Crystal; Symmetry; System; Method; Remark; Result; observed
Ag₂Al₂Se₃S; C2; at 300 K; r2SCAN; -; "phonon frequency at 50% of cumulative κ_lat (grain size 100 nm) 41 cm⁻¹; phonon frequency at 90% of cumulative κ_lat (grain size 100 nm) 349 cm⁻¹"; -
olivine-type Mg₂GeS₄; -; -; r2SCAN; -; "vibrational frequency with the highest IR intensity 293 cm⁻¹; intensity of the strongest IR band 354 km/mol; total IR intensity 2922 km/mol; max. polar LO freq. 452 cm⁻¹"; -
La₅Ta₂O₁₂; C2/m; -; r2SCAN; -; "1D u_rms(La) at 298 K 0.069 Å; 1D u_rms(Ta) at 298 K 0.064 Å; 1D u_rms(O) at 298 K 0.084 Å"; -
titanium carbosilicide MAX phase; -; -; r2SCAN; -; intrinsic resistivity at 300 K 19.0 μΩ·cm; resistivity 22.2 μΩ cm (ceramic)
Zn₂Sn₂As₃P; C2; -; r²SCAN+rVV10; -; "Zn-projected mean phonon frequency 149 cm⁻¹; Sn-projected mean phonon frequency 138 cm⁻¹; As-projected mean phonon frequency 177 cm⁻¹; P-projected mean phonon frequency 292 cm⁻¹"; -
WSi; P4/nmm; -; r2SCAN; -; "electron-phonon interaction constant λ_el-ph 0.16; share of the total EPC constant due to the three lowest-frequency phonon branches 36 %; T_c 0.00 K; anisotropic T_c 0.00 K; electronic specific heat coefficient γ including electron-phonon enhancement 0.94 mJ/(K² mol of formula units); density of states at the Fermi level for both spins 0.17 per eV per atom"; -
Yb(OH)₂Cl; Pnma; -; r²SCAN+rVV10 and HSE06; -; "electronic dielectric constant 3.29; lattice contribution to the static dielectric constant 6.88; index of refraction (n) 1.81; birefringence 0.059; R (below E_g) 0.084; α_e 7.00 Å³ per formula unit"; -
CdZn4Te4Se; Imm2; -; r2SCAN; signs depend on the cell's orientation; "second-order nonlinear coefficient d31 -51.4 pm/V; second-order nonlinear coefficient d32 47.9 pm/V; second-order nonlinear coefficient d33 -0.80 pm/V"; -
aluminium orthovanadate; Cmcm; at 600 K; r2SCAN; -; "wavenumber below which vibrational modes carry 50% of the heat current 123 cm⁻¹; wavenumber below which vibrational modes carry 90% of the heat current 332 cm⁻¹"; -
Ag₃Ga₃SiSe₈; P-4; holes in the valence band; HSE06 with spin–orbit coupling; -; "thermoelectric power (TEP) at 300 K with doping of 1e+18 per cubic centimetre 589 μV K⁻¹; thermoelectric power (TEP) at 300 K with doping of 1e+19 per cubic centimetre 393 μV K⁻¹; thermoelectric power (TEP) at 300 K with doping of 1e+20 per cubic centimetre 211 μV K⁻¹; thermoelectric power (TEP) at 300 K with doping of 1e+21 per cubic centimetre 61 μV K⁻¹"; -
CuGaI₃Br; P1; at 300 K; r²SCAN+rVV10; -; "cubic-to-harmonic force ratio in percent at classical thermal displacements 23; four-phonon share of heat-carrying phonon scattering in per cent 19; wave-like tunneling share of κ_L in percent 6"; -
TiP₂Se₆; R3; -; r²SCAN+rVV10; without LO-TO splitting; highest-frequency Γ mode without LO–TO splitting 514 cm⁻¹; -
Ba2ZnP2; Ibam; -; r²SCAN+rVV10; -; "max. phonon frequency 287 cm⁻¹; maximum longitudinal phonon frequency at the Gamma point 283 cm⁻¹; average phonon wavenumber 145 cm⁻¹; Debye temperature from the first moment of the phonon density of states 278 K; largest gap in the vibrational density of states (VDOS) 0 cm⁻¹; zero-point energy (ZPE) 27.0 meV per atom"; -
BiMgCo3O8; R-3m; at 600 K; r²SCAN+U; -; "Λ_median of heat-carrying phonons 23 nm; median group velocity of heat-carrying phonons 3.4 km/s; median τ of heat-carrying phonons 7.4 ps"; -
MnFeTi₂O₆; P1; -; PBEsol+U; signs depend on the cell's orientation; "e31 component of the piezoelectric stress tensor 0.07 C m⁻²; e32 component of the piezoelectric stress tensor -0.04 C m⁻²; e33 component of the piezoelectric stress tensor 0.05 C m⁻²; e34 component of the piezoelectric stress tensor -0.01 C m⁻²; e35 component of the piezoelectric stress tensor -0.11 C m⁻²; e36 component of the piezoelectric stress tensor -0.03 C m⁻²"; -
Gd₃Cu₃Sb₄; I-43d; at 300 K; r2SCAN; -; "wavenumber below which vibrational modes carry 50% of the heat current 37 cm⁻¹; wavenumber below which vibrational modes carry 90% of the heat current 110 cm⁻¹"; -